Calculated properties

We ran PBEsol + Landauer transport on the asymmetric 61.9° grain boundary (1 -5 5)/(-7 -1 1) (Σ17) in L12 Ni3Si (remark: the same calculation in r2SCAN missed its lab check on pure metals' clean boundaries; a form of nearly equal energy has another resistance) and found that its specific resistance is 13.0 fΩ m², its mean electron reflection probability for incidence from the (1 -5 5) grain is 79.2 %, its mean electron reflection probability for incidence from the (-7 -1 1) grain is 77.5 % and its areal Landauer conductance is 0.06031 ×10¹⁵ S/m². When I-precovered Ir(111) (6.8 I per nm²) with adsorbed H2 (lateral cell area: 1.03 nm²) is calculated with rev-vdW-DF2 (remark: this method missed its lab check on clean surfaces; an adsorbed state may be short-lived), the adsorption energy ΔE_ads (exothermic negative) is -0.05 eV and the change in adsorption energy relative to the clean surface (positive = weaker binding) is -0.01 eV. We ran r2SCAN ΔSCF on r2SCAN+rVV10 geometries on a C atom (in C4H10N; bonded to 2 H, N and C; one of 2 alike) of reacted SiH2(NEt2)2 (split into C4H12NSi (on O) and C4H10N (on Si)) on dehydrated amorphous SiO2 with strained, exposed Si sites and 1.4 free OH/nm² (0.69 nm⁻² coverage) (remark: its lab check passed, but had no case like this; one small patch, and a learned potential made the glass; the surface is metastable, as it has a lower form; other products may be lower) and found that its C 1s XPS binding energy referred to the vacuum level of the surface before adsorption and calibrated to a single measured peak is 291.21 eV. We ran r2SCAN-D4//ωB97X-D3(BJ) on the gas-phase dissociation AlMe(hfac) → AlMe + hfac (hfac: hexafluoroacetylacetonato) (remark: not checked against measurements) and found that its bond dissociation energy at 0 K is 5.49 eV. We ran RPBE//r2SCAN+rVV10 on the reaction SiH(NMe2)3 → SiH(NMe2)2* + NMe2* (SiH(NMe2)3 = tris(dimethylamino)silane) on clean W(110) (slab cell with a surface area of 1.13 nm²) (remark: r2SCAN+rVV10 missed its lab check on barriers) and found that its E_a from the adsorbed state is 0.16 eV and its transition-state energy referenced to the reactants at infinite separation is 0.86 eV. We ran PBE0-D3(BJ) on the gas-phase reaction CH3N(CH3)CHCHN(CH3)CH3 → CH3N(CH3)CHCHNCH3 + CH3 and found that its reaction enthalpy at 298 K is 231.0 kJ/mol and its reaction entropy at 298 K and 1 bar is 190 J/(mol K). We ran HSE06 hybrid DFT on a Co–B defect pair (Co_{i}–B_{Si}) in diamond cubic Si (space group Fd-3m) (charge 0, spin 1, about C3v symmetry, nucleus: Si with 4 Si at 2.35 to 2.37 Å, 4.4 Å from the atom with the most spin, mean of 6 alike) (remark: the isotropic part lacks core polarization) and found that its ²⁹Si a_iso is -4.27 MHz and its ²⁹Si anisotropic hyperfine parameter b (with A∥ = a + 2b) is -0.45 MHz. We ran transition-state theory on HSE06-D3(BJ)//r2SCAN+rVV10 on the reaction O-H* + Ru(EtCp)2 → O-Ru(EtCp)* + EtCpH (Ru(EtCp)2 = bis(ethylcyclopentadienyl)ruthenium) at a full inhibitor layer of pyridine (bound by pyridine + H* → C5H6N*; 1.4 per nm²), less one molecule per cell, on amorphous TiO2 with 4.1 OH/nm² (lateral cell area 1.46 nm², under 10 Pa of gas) (remark: not checked against measurements; one patch of a glass that a learned potential made; with estimated vibrations) and found that its log10(net TOF / s⁻¹) at 150 °C, without competing reactions is -11.7, its log10(net TOF / s⁻¹) at 250 °C, without competing reactions is -9.7 and its log10(net TOF / s⁻¹) at 350 °C, without competing reactions is -8.3. When one Ne atom in 7 at.% F-doped silica glass (SiOF) modeled as Si36F8O68 (min.-energy site, 1 cell, d(center–nearest atom) = 3.03 Å in pristine glass, min. contact d(Ne···F) = 3.03 Å) is calculated with rev-vdW-DF2 on r2SCAN+rVV10 geometries (remark: not checked against measurements; the glass is a bond-switching model), the E(host + dissolved gas) − E(host) − E(free gas) is -0.10 eV. When the production of NH⁻ plus CO by dissociative attachment of a free electron to vapor-phase HNCO (parent molecule: isocyanic acid) is calculated with B2GP-PLYP-D3(BJ)//ωB97X-D3(BJ) (remark: not checked against measurements), the thermochemical reaction threshold ΔE(0 K) is 3.55 eV. We ran ωB97M-V//r2SCAN+rVV10 on the reaction [C5H7O2]* + HfCp2Cl2 → Cl* + [C5H7O2]Hf(C5H5)2Cl* (HfCp2Cl2 = dichlorobis(cyclopentadienyl)hafnium) at a full inhibitor layer of acetylacetone (enol) (bound by Hacac + OH* → C5H7O2* + H2O; 3.3 per nm²) on amorphous HfO2 with 6.7 OH per nm² (1.19 nm² cell) (remark: not checked against measurements; one patch of a glass that a learned potential made) and found that its reaction energy to the adsorbed products, relative to the separated reactants is -0.08 eV. We ran RPBE on interstitial H at the coincidence interface of tetragonal MoSi2(110) with β-Si3N4(0001) (solute coverage 1 atom per 0.53 nm², 3:1 coincidence cell, 29.9° rotation, Si3N4 strained 3.1% and 2.8%) (remark: not checked against measurements; an idealized interface, with no sites tried inside the Si3N4) and found that its E_seg at the most stable site, relative to a bulk MoSi2 interstitial site (negative = bound) is -1.49 eV. We ran LAK on r2SCAN geometries on an H atom (neighbours Ga at 1.57 Å (which has 3 O), Ga at 2.10 Å (4 O); nearest O at 2.46 and 2.71 Å) at interstitial H (charge -1; as H on metal; nearest metals Ga at 1.6 Å, Ga at 2.1 Å, Ga at 3.0 Å, Ga at 3.1 Å and Zn at 3.3 Å) in non-crystalline Ga-Zn oxide of metal composition Ga:Zn = 5:1 (remark: such values missed their lab check, which had only other elements; a learned potential made the glass; usually not the lowest form at this charge; includes a lasting rearrangement of the glass) and found that its ²H NMR quadrupolar coupling parameter C_Q is 0.076 MHz and its EFG asymmetry parameter η is 0.25. When a H–Mg defect pair (H_{i}–Mg_{Si}) in 4H-SiC (4H polytype, charge 0, spin 1/2, on the quasi-cubic site of Si, about C1 symmetry, nucleus: C with 3 Si at 1.82 to 1.84 Å and 1 Mg at 2.06 Å, 3.5 Å from the atom with the most spin) is calculated with r2SCAN on HSE06 geometries, the net unpaired spin inside the atomic Voronoi polyhedron is 0.123 electrons. When HfO2 (polar orthorhombic Pca2₁) doped with Pb on 6.25% of the cation sublattice and charge-balanced by vacancies on 3.12% of O sites (fully relaxed, single Hf30Pb2O62 SQS) is calculated with r2SCAN+rVV10 (remark: not checked against measurements), the bulk modulus (Voigt–Reuss–Hill average) is 196 GPa and the shear modulus G (VRH) is 106 GPa. When the gas-phase ion-pair formation e⁻ + AlH2(NH3) → AlH(NH3)⁺ + H⁻ + e⁻ is calculated with ωB97M-V//ωB97X-D3(BJ) (remark: not checked against measurements), the thermochemical reaction threshold ΔE(0 K) is 8.19 eV.